Computed values

With PBEsol ΔSCF on r2SCAN+rVV10 geometries, we obtain for a surface Ge atom (bonded to 3 Ge, and to Br of the adsorbate; 0.5 Å below the adsorbate-free surface's top heavy atom; one of 2 alike) beside reacted Br2 (split into 2 × Br (on Ge)) on clean Ge(100)-p(2×2) with buckled dimers (areal coverage of 0.78 per square nanometer) (remark: its lab check passed, but had no case like this; a 3p hole stands in for the 3d one; other products may be lower) a core-level Ge 3d5/2 binding energy (from the vacuum level of the adsorbate-free surface, calibrated to one measured line) of 34.18 eV and a core-level Ge 3d5/2 binding-energy shift (relative to the substrate's own line) of 0.35 eV.